Within r2SCANh, NaLa7Ta7IO32 in P1 is found to have a magnetic moment per atom of 0.00 μ_B/atom. Within r²SCAN, Na$_2$Nb$_2$Si$_3$O$_{12}$ in C2/c is found to have a magnetic moment per atom of 0.00 μ_B/atom. Ni$_9$Sb$_8$ in P$\bar{6}$m2 was studied in r²SCAN, where its magnetic moment per atom equals 0.00 μ_B/atom. Zn$_{13}$Ga$_2$O$_{16}$ in I4/mmm was studied in r²SCAN, where its magnetic moment per atom equals 0.00 μ_B/atom.